PBE+D3 gives the (001) surface of strontianite (SrCO3) in Pnma (4.3 Å film) an IP of 4.57 eV.
GGA-PBEsol gives the (010) surface of ordered Si0.5Sn0.5 in Cm, No. 8 (6.3 Å film, hydrogen-capped) an IP of 4.67 eV.
GGA-PBEsol gives the (0001) surface of Li2MgPb in P63/mmc (4.3 Å film) an IP of 2.82 eV.
HSE gives the (001) surface of diamond cubic Si in Fd-3m (9.5 Å film, hydrogen-capped) an IP of 5.55 eV.
GGA-PBEsol predicts that the (010) surface of SnS (tin monosulfide) in Pnma, No. 62 (4.0 Å film) has an IP of 5.17 eV. Measurements on SnS (Pnma) find an ionisation energy of 4.71 eV (single crystal, 300 K, XPS).
GGA-PBE gives the (010) surface of YIn2GaN4 (yttrium indium gallium nitride) in Cm, No. 8 (3.6 Å film) an IP of 4.19 eV.
PBE+D3(BJ) gives a sheet of NbOBrI in C2 (1 layer) an IP of 5.33 eV.
GGA-PBEsol predicts that the (11-20) surface of ordered CdBeS1.5Te0.5 in P3m1, No. 156 (3.9 Å film) has an IP of 5.93 eV.